First-principles data

1. monoclinic HfO2, S–Cu defect pair (S_O–Cu_i), q = +2, S = 1/2, 3-fold coordinated O site with a mean Hf–O distance of 2.08 Å, approximate C1 symmetry: r2SCAN on HSE06 geometries net spin on all the Cu atoms 0.49 electrons, net spin on all the Hf atoms -0.01 electrons, net spin on all the O atoms 0.36 electrons, net spin on all the S atoms 0.16 electrons
2. NiF2(110), reaction Ni* + 2 F* + Zn(C2H5)2(g) → Ni vacancy + NiF(C2H5)(g) + ZnF(C2H5)(g) at a top Ni atom (originally bonded to 5 F), periodic surface cell, 1.20 nm² in area: rev-vdW-DF2//r2SCAN+rVV10 (remark: r2SCAN+rVV10 missed its lab check on which materials etch; another spin state is close in energy) overall reaction energy per atom removed 3.40 eV